- Al substituting for Mo at the (211) twin boundary in C11b MoSi2, one solute atom per 0.85 nm²: r2SCAN meta-GGA (remark: not checked against measurements) Rice-Wang change in work of separation per solute atom, solute at its most stable site on either fracture surface (negative if embrittling) -1.82 eV, change in work of separation per unit area (solute at its most stable site on either fracture surface) -0.34 J/m², E_seg^FS (substitutional in bulk MoSi2 → lowest-energy site on either fracture surface, negative = bound) -3.52 eV
- amorphous SiC:H with a hydrogen content of 42 at.% (simulation cell Si40C44H60), reaction Si-H + NH3 → Si-NH2 + H2 of one molecule with one Si-H bond, at one 1.5 Å Si–H bond selected for a low transition-state energy, attacked Si coordinated by 1 H and 3 C, leaving H by 1 Si: r²SCAN+rVV10 (remark: barely checked against measurements; the glass is a bond-switching model; other bonds change too; probably about 0.2 eV too low, to judge by coupled cluster on molecules) saddle-point energy (isolated molecule + pristine glass taken as zero) 1.50 eV, transition-state energy above the molecule's lowest state beside the bond 1.79 eV
- amorphous oxide of In and Ga in the atomic ratio 1:1, O atom (bonded to 4 In; 3.40 Å from the defect) at interstitial H (charge +1; as a hydroxyl; nearest metals Ga at 2.4 Å, In at 2.7 Å, Ga at 3.0 Å, Ga at 3.0 Å and In at 3.1 Å): HSE06 on r²SCAN geometries (remark: such values missed their lab check; a learned potential made the glass) ¹⁷O quadrupole coupling C_Q (eQV_zz/h) 2.47 MHz
- cubic AlRu [Pm-3m, #221], vacancy-mediated migration of Ni, on the Al sublattice, in a pair with one Al vacancy: r2SCAN meta-GGA net Bader charge of the Ni atom in the transition state -1.03 e, magnetic moment of Ni at the transition state 0.03 μB, relaxation volume ΔV_rel at the transition state -1.9 Å^3, shortest Ni-Ru interatomic distance at the saddle point 2.25 Å, shortest Ni-Al interatomic distance at the saddle point 2.32 Å
- free pair of neutral silver and lead atoms, b = 0 trajectory on the lowest electronic state found, as a function of relative translational energy: scalar-relativistic MP2 (remark: not checked against measurements; lacks spin-orbit coupling, which matters here) minimum internuclear distance at a collision energy of 1 eV 2.066 Å, minimum internuclear distance at a collision energy of 3 eV 1.959 Å, minimum internuclear distance at a collision energy of 10 eV 1.769 Å, minimum internuclear distance at a collision energy of 30 eV 1.546 Å, minimum internuclear distance at a collision energy of 100 eV 1.277 Å
- EtOH adsorbed on a free sheet of graphene, non-dissociative adsorption, θ = 0.77 nm⁻²: RPBE-D3//r²SCAN+rVV10 adsorption energy (negative if bound) -0.30 eV
- amorphous InGaZnO4 of low density (5.24 g/cm³), Ga atom (bonded to 4 O at 1.81 to 1.88 Å), defect-free, quenched sample 5: HSE06 on r²SCAN geometries (remark: such values missed their lab check; a learned potential made the glass) ⁷¹Ga quadrupole coupling C_Q (eQV_zz/h) -12.8 MHz
- orthorhombic ReAl6 [Cmcm, #63], Al on the Re site (Al_Re): r²SCAN + dilute-defect thermodynamics (remark: not checked against measurements) effective formation energy at 300 °C in the stoichiometric crystal 1.25 eV, Arrhenius formation energy at 300 °C in Al-rich material (0.2 at.% excess Al) 0.00 eV, Arrhenius formation energy at 300 °C in Re-rich material (0.2 at.% excess Re) 3.19 eV